Simulation summary

Crystal, Symmetry, Method, ni at 900 K [per cm³]
InAl2As3, Cc, r²SCAN + SOC, 1.9e+15